DFT results

formula  symmetry  case  functional  out-of-plane strain ε⊥ for the (001) orientation [%]
Z phase (NbCrN)  -  (001) biaxial strain, ε = -0.5%  GGA-PBE  0.287
FeGa2Te4  P-42m  -1% biaxial strain in the (001) plane  GGA-PBE  0.980
Sr₃Ru₂O₅Br₂  I4/mmm  (001) biaxial strain, ε = +1.5%  GGA-PBEsol  -3.443
Ruddlesden-Popper strontium orthostannate  I4/mmm  (001) biaxial strain, ε = -1%  r²SCAN  0.651